Calculated properties

DD-PBE0 on HSE06 geometries predicts that a Ca-on-Zr substitution in monoclinic ZrO2 (charge -1, spin 1/2, about C1 symmetry, nucleus: Zr with 7 O at 2.05 to 2.24 Å, 2.22 Å from the atom with the most spin) (remark: this charge is never the stable one; the isotropic part lacks core polarization) has a ⁹¹Zr anisotropic hyperfine coupling constant b (A∥ = a + 2b) of 0.51 MHz.
HSE06 gives an Au-on-Hf substitution in ordered Hf0.5Zr0.5O2 (space group Pc) (polar orthorhombic phase, Hf and Zr in alternate (001) planes, charge -2, spin 1/2, about C1 symmetry, nucleus: Zr with 7 O at 2.05 to 2.23 Å, 3.44 Å from the atom with the most spin) (remark: hardly checked against measurements for such a metal; the isotropic part lacks core polarization) a ⁹¹Zr anisotropic hyperfine coupling constant b (A∥ = a + 2b) of -0.26 MHz.
r²SCAN on HSE06 geometries gives F on O's site next to a vacancy of Si in ZrSiO4 (space group I41/amd) (charge 0, spin 1/2, about Cs symmetry, nucleus: Zr with 8 O at 2.14 to 2.20 Å, 2.16 Å from the atom with the most spin) (remark: the isotropic part lacks core polarization; in a test radical the isotropic part was over 25% off the all-electron value) a ⁹¹Zr anisotropic hyperfine coupling constant b (A∥ = a + 2b) of -0.51 MHz.